HSE06 on r2SCAN+rVV10 geometries predicts that germanium-doped zinc blende ZnO, 4.17% of cation sites, with vacancy compensation on 4.17% of cation sites (σ = 0, single SQS configuration, Zn44Ge2O48) (remark: not checked against measurements) has a VBO vs. wurtzite phase, anion-site alignment of 0.10 eV and a conduction-band offset relative to the wurtzite phase, aligned at the anions of -0.13 eV.
PBEsol on r2SCAN geometries predicts that one impact of a neutral 5 eV H atom on clean (100) surface of TiN (0 K slab, normal-incidence trajectory whose line lies 1.08 Å from N at the top and 1.12 Å from Ti 0.2 Å under the top, taken at the projectile's force maximum) (remark: not checked against measurements; one trajectory, not a mean; leaves out the loss to the electrons, which may be larger) has a relative potential energy (reference: substrate at rest, projectile far from the surface) of 3.55 eV.
LAK on r2SCAN geometries gives an O atom (bonded to 1 In, 1 Ga and 1 Zn; to 1 In, 1 Ga and 2 Zn without the defect; 3.47 Å from the defect) at an O vacancy with one H 4.0 Å away (charge +1; as H on metal; the missing O was bonded to 1 In and 2 Zn; the metals nearest to the vacant site are Zn at 1.8 Å, In at 2.2 Å, Zn at 2.3 Å, In at 2.8 Å and Ga at 3.1 Å) in a-InGaZnO4 (cooling rate 270 K/ps) (remark: such values missed their lab check; a learned potential made the glass; includes a lasting rearrangement of the glass) a ¹⁷O quadrupole coupling constant (C_Q) of 3.56 MHz.
transition-state theory on HSE06-D3(BJ)//r2SCAN+rVV10 gives the reaction S-H* + WF6 → S-WF5* + HF (first ligand exchange) on SH/H-terminated Ge(100)-(2×1), one of each per dimer, with all SH groups on the same side of the dimer row (1.28 nm² surface cell) (remark: r2SCAN+rVV10 missed its lab check on barriers) a log10 of the number of barrier crossings per second per free site from the gas at 1 Torr, 100 °C of -8.7, a log10 of the number of barrier crossings per second per free site from the gas at 1 Torr, 200 °C of -6.9, a log10 of the number of barrier crossings per second per free site from the gas at 1 Torr, 300 °C of -5.7, a log10 of the number of barrier crossings per second per free site from the gas at 1 Torr, 400 °C of -4.8, a base-10 logarithm of the rate constant (s⁻¹) at 100 °C, with the adsorbed state as the initial state of -2.6 and a base-10 logarithm of the rate constant (s⁻¹) at 200 °C, with the adsorbed state as the initial state of 0.2.
optB88-vdW//rev-vdW-DF2 predicts that the reaction ScCp3(g) + 1/2 Si2H6(g) → ScSi(s) + 3 CpH(g) (remark: this method missed its lab check, putting depositions too far uphill) has a ZPE-uncorrected reaction energy (electronic energies only) of 1.53 eV, a Gibbs free energy change at 200 °C for gaseous reactants and products each at 1 bar of 0.47 eV, a Gibbs free energy change at 300 °C for gaseous reactants and products each at 1 bar of 0.24 eV and a Gibbs free energy change at 400 °C for gaseous reactants and products each at 1 bar of 0.01 eV.
HSE06 at r2SCAN's lattice predicts that a N–Sr defect pair (N(O)–Sr(Zr)) in monoclinic zirconia (P2_1/c, No. 14) (charge +3, at a 3-fold site of O, C1 symmetry, local vibrational mode: the highest of 2) (remark: its lab check passed, but had no case like this) has a mode frequency (harmonic) of 1391 cm-1.
r2SCAN+rVV10 predicts that the reaction PH3(g) + Cl* → PH2* + HCl(g) (exchange with a surface group; the two bonds swap partners) at a surface Sn atom next to Ge on chlorine-covered germanium (001) 2×1 surface (2.56 nm² surface cell) has a transition-state interatomic distance of the P–Sn bond made in the reaction of 2.53 Å, a transition-state interatomic distance of the H–Cl bond made in the reaction of 1.65 Å, a TS bond length of the P–H bond that is cleaved of 1.60 Å, a TS bond length of the Sn–Cl bond that is cleaved of 3.77 Å and a lower bound on the imaginary vibrational wavenumber of the transition state of 496 cm-1.
rev-vdW-DF2 predicts that the saddle-point configuration for an inward H hop at the Mo(111) surface (H coverage 9.7 nm⁻² (5 per cell), least strongly bound atom between its lowest-energy surface and subsurface (depth ≤ 2.15 Å) sites, others stay on the surface) has a Δz of H from the topmost clean-surface atoms (positive outward) of -1.59 Å, a shortest d(H–Mo) of 1.79 Å, a nearest-neighbor H–H distance between this atom and the rest of the layer of 3.28 Å and a Bader charge of the hydrogen atom of -0.46 e.
ωB97M-V//ωB97X-D3(BJ) predicts that the gas-phase reaction Mo((CH3)3CN)2(N(CH3)2)2 + SiH3OH → Mo((CH3)3CNH)((CH3)3CN)(N(CH3)2)2(OSiH3) (second reactant: a molecular model of a lone silanol, in its smallest model; surface modeled: silica) has a ratio of the Eckart tunneling-corrected to the uncorrected rate constant for the highest TS at 100 °C of 2.4, a ratio of the Eckart tunneling-corrected to the uncorrected rate constant for the highest TS at 200 °C of 1.7, a ratio of the Eckart tunneling-corrected to the uncorrected rate constant for the highest TS at 300 °C of 1.5 and a ratio of the Eckart tunneling-corrected to the uncorrected rate constant for the highest TS at 400 °C of 1.3.
HISS gives an oxygen divacancy (V(O)–V(O)) in HZO (Pc, No. 7) (O site with Hf×2, Zr×1 at ⟨d⟩ = 2.11 Å plus O site with Hf×2, Zr×2 at ⟨d⟩ = 2.19 Å, spin moment 0 μB at q = +2, 1 μB at q = +1) a total mass-weighted distortion ΔQ (+2/+1) of 3.72 amu^½ Å and a largest atom displacement on changing charge state, +2/+1 of 0.33 Å.
optB86b-vdW on r2SCAN geometries gives Ag migration by the vacancy mechanism in Ti3SiC2 (P63/mmc) (on Si's site, paired with a vacancy of Si) (remark: the same calculation in r2SCAN missed its lab check; diffusion in real samples may be far faster) an Ea for diffusion, equilibrium cv, vs. bulk Si of 3.00 eV.
binary-encounter-Bethe (BEB) theory on G0W0 levels//ωB97X-D3(BJ) predicts that gaseous Hf(NH2)3 (name: triamidohafnium) (remark: not checked against measurements) has a total electron-impact ionization cross section at 50 eV of 14.2 Å², a total electron-impact ionization cross section at 70 eV of 14.6 Å², a total electron-impact ionization cross section at 100 eV of 14.1 Å², a total electron-impact ionization cross section at 200 eV of 11.0 Å², a total electron-impact ionization cross section at 500 eV of 6.45 Å² and a total electron-impact ionization cross section at 1000 eV of 3.90 Å².
LAK on r2SCAN geometries predicts that an O atom (bonded to 1 In and 3 Zn; 3.91 Å from the defect) at interstitial H (charge -1; as H on metal; nearest metals Zn at 1.5 Å, Zn at 1.8 Å, Zn at 2.1 Å, Zn at 2.7 Å and Zn at 3.1 Å) in amorphous InZnO_x (In/Zn = 1/3) (remark: such values missed their lab check; a learned potential made the glass; usually not the lowest form at this charge) has a ¹⁷O quadrupole coupling constant (C_Q) of 3.18 MHz.
DFT (PBEsol) predicts that HfO2:Ti (Pca2₁, Ti on 12.5% of cation sites) ((001) layer, 0% biaxial strain, one quasi-random Hf28Ti4O64 structure, lowest polarization-inversion path found with no constraint on the path, 32 formula units) (remark: not checked against measurements; the path passes a structure below both polar states) has a ferroelectric switching barrier of 28.5 meV per formula unit.
PBEsol + Landauer transport predicts that boron at the Σ11 [1-10](113) symmetrical tilt grain boundary in body-centered cubic tungsten (interstitial segregant, 3.0 atoms/nm² of boundary) (remark: the same calculation in r2SCAN missed its lab check on pure metals' clean boundaries; the functionals differ widely on the added resistance; may not be converged) has a ΔRA relative to the clean boundary of 0.050 fΩ m², a resistance–area product (RA) of 1.30 fΩ m², a mean electron reflection probability of 54.9 % and a ballistic Landauer conductance per unit area of 0.4238 ×10¹⁵ S/m².
rev-vdW-DF2 predicts that the band of the antisymmetric N-C stretch of CH3 bonded to N (3 modes per cell) at the reacting site after the step O-H* + Hf(NMe2)4 → O-Hf(NMe2)3* + HNMe2 on Si0.5Ge0.5(100), with OH on each dimer's Si and H on its Ge, on alternate sides of the row (cell area 1.2 nm²) (remark: one random arrangement of the alloy; the product may have lower forms) has an average bond length for the stretching mode of 1.452 Å.
r2SCAN with HSE06 band edges predicts that substitutional Zr on the Si site (Zr(Si)) in zircon-type hafnium silicate (remark: less sure for a partly filled d or f shell; the carriers may be the host's own; a charge may not be stable; the host's gap may be too narrow) has an ε(0/2-) − Ev of 6.50 eV and an Ec − ε(0/2-) of 0.75 eV.
hybrid DFT (HSE06) gives substitutional Hg on the Si site (Hg(Si)) in beta-silicon nitride (charge -1, spin 1/2, about Cs symmetry, nucleus: N with 3 Si at 1.73 to 1.74 Å, 2.58 Å from the atom with the most spin) a ¹⁴N A-tensor eigenvalue of smallest magnitude of 5.06 MHz, a ¹⁴N principal hyperfine coupling constant (middle by magnitude) of 5.19 MHz, an A(¹⁴N) principal value (largest in magnitude) of 18.2 MHz and a core-polarization correction to the ¹⁴N Fermi-contact hyperfine coupling of -4.18 MHz.
r2SCAN+rVV10 gives SiMe3(NMe2) adsorbed on bare tetragonal SrTiO3(001), TiO2-ended (coverage 0.83 per nm², intact) (remark: the real surface's reconstruction is left out; at best metastable, as a reacted form is lower in r2SCAN+rVV10) a deformation energy of the substrate of 0.23 eV, an energy cost of distorting the adsorbate from its free geometry to its adsorbed geometry of 0.20 eV, an interaction term of the adsorption energy, with adsorbate and surface in their deformed geometries of -2.04 eV and an E_ads,nl (nonlocal dispersion part of the adsorption energy) of -0.56 eV.
r2SCAN+rVV10//rev-vdW-DF2 gives RhCl(CO)2 on Rh(211) with 11.2 preadsorbed H atoms per nm² (surface cell area 1.07 nm²) (remark: the same calculation in rev-vdW-DF2 missed its lab check on clean surfaces; the slab's lower magnetic state isn't used) an E_ads (negative if bound) of -4.23 eV.
PBEsol ΔSCF on r2SCAN+rVV10 geometries gives an N atom (bonded to 2 C and Si, and to Si of the surface) of intact adsorbed SiMe3(NMe2) on bare (11-20) face of 4H-SiC (coverage = 0.93/nm2) (remark: not checked against measurements; at best metastable, as a reacted form is lower) a ΔEB(N 1s) relative to N bound to one Si and 2 C in gaseous (CH3)3SiN(CH3)2 of 1.65 eV.
ωB97M-V//ωB97X-D3(BJ) gives gaseous Sc(tBu)Cl2 (name: (tert-butyl)dichloroscandium) (remark: not checked against measurements) a vertical IE of 8.42 eV, an IP_ad (cation rearranges during geometry optimization) of 7.65 eV, an E(neutral) − E(anion) with both at the neutral equilibrium geometry of 0.69 eV, an adiabatic electron affinity of 1.22 eV and a vertical electron detachment energy of the anion of 1.60 eV.
hybrid DFT (HSE06) gives interstitial Li in InAl3P4 (P-43m) (an ordered alloy, with the pure elements as reservoirs) (remark: a lower state may be missing; not checked against measurements) a formation energy (EF = Eg/2) of -0.52 eV, a favoured charge state with the Fermi energy at the middle of the band gap of 1 e and a formation energy at the VBM for charge state +1 of -1.72 eV.
DFT (r2SCAN) gives an In atom (bonded to 6 O; 3.06 Å from the defect) at interstitial H (charge +1; as a hydroxyl; nearest metals Ga at 2.5 Å, In at 2.6 Å, In at 2.9 Å, In at 3.0 Å and In at 3.1 Å) in amorphous InGaO_x (In/Ga = 3/1) (remark: such values missed their lab check, which had only other elements; a learned potential made the glass) a ¹¹⁵In nuclear quadrupole coupling constant (C_Q) of 108 MHz and an EFG tensor asymmetry of 0.43.
r2SCAN+rVV10 gives the reaction Li(SCH3)* → Li vacancy + Li(SCH3)(g) at a top Li atom (originally bonded to 5 F) on LiF (100) surface (1.18 nm² surface cell) (remark: not checked against measurements) an energy to desorb the etch product of 3.42 eV.
r2SCAN+rVV10//rev-vdW-DF2 predicts that the reaction Ir(C2H4)2(acac)* → Ir(C2H4)2* + acac* on Ir(211) precovered with 4.4 Al per nm² (1.82 nm² cell, acac: acetylacetonate) (remark: the same calculation in rev-vdW-DF2 missed its lab check on clean surfaces' barriers; the barrier may be far too high, as the path may not begin at the reactant's lowest pose; no saddle was found on the path) has an energy of the highest point on the proposed path relative to the gas-phase reactant of -3.69 eV.
r2SCAN+rVV10//rev-vdW-DF2 predicts that Ta(CH3)3Cl2 adsorbed on the CH3-precovered Al-terminated Al3Ta(110) surface (7.2 CH3/nm²) (surface cell area 1.4 nm²) (remark: the same calculation in rev-vdW-DF2 missed its lab check on clean surfaces; the layer has a lower arrangement that the search missed; it binds differently on the clean surface) has a change in adsorption energy relative to the clean surface (positive = weaker binding) of 0.11 eV.
HSE06+rVV10 on r2SCAN+rVV10 geometries predicts that one Sc atom on free-standing monolayer h-BN with a Stone-Wales defect (where it lands from above, in a periodic sheet of 72 atoms) has a top filled electronic level, measured from the vacuum level on the side where the atom sits of -4.25 eV and a LUMO energy relative to the vacuum level on the atom's side of -2.48 eV.
r2SCAN on r2SCAN+rVV10 geometries predicts that intact adsorbed CF2 on Ru(0001) with one hcp-bound O atom per four top-layer Ru atoms (2×2 periodicity) (coverage = 0.99/nm2) (remark: at best metastable, as a reacted form is lower) has a post-adsorption work function φ of 5.47 eV.
HSE06-D3//r2SCAN+rVV10 gives HBr adsorbed on the clean NiO(100) surface (coverage 0.73 per nm², reacted: split into Br (on Ni) and H (on O), 1 Br-H bond opened) (remark: not checked against measurements; no Hubbard U) an adsorption energy of the reacted state relative to the gas-phase molecule (negative if exothermic) of -1.54 eV.
HISS gives O-site N near the a-SiO2/a-InGaZnO4 interface (3.0 Å into the amorphous InGaZnO4 from interface 1, at a site bonded to 1 Ga + 1 In + 2 Zn, Fermi level at the VBM of amorphous InGaZnO4, against N2 molecules and O2 molecules) (remark: one site in one model; includes a wider rearrangement of the stack; not converged with the cell's size; not checked against measurements) a defect formation energy in charge state +2 of 0.35 eV.
DFT (LDA) gives the ZrSSe-on-PtSe2 bilayer, with the ZrSSe layer ordered Se-Zr-S upward, going from AbC AbC to AbC BcA stacking by sliding (atomic planes listed from the bottom, A/B/C for anions, layers strained to share one in-plane unit cell) (remark: not checked against measurements) an a of 3.668 Å.